We ran DFT (r2SCAN) on hydrogen interstitial (H_i) in amorphous InGaZnO$_4$ (structure 1, 168 atoms per cell) (remark: a learned potential made the glass; not checked against measurements) and found that its mean relative energy of all O-site configurations vs. the lowest-energy structure found, charge +1 is 0.80 eV and its standard deviation of the O-site energies, all sites, +1 charge state is 0.36 eV.